We ran GW (G0W0@r²SCAN) on ordered Mg0.5Cd0.5O [R3m] (4 GPa) and found that its calculated energy band gap is 2.29 eV. We ran r2SCAN meta-GGA on Hf2ZrPt3Zn3 [Amm2] and found that its average nearest-neighbor distance around Hf (CN = 11) is 2.924 Å.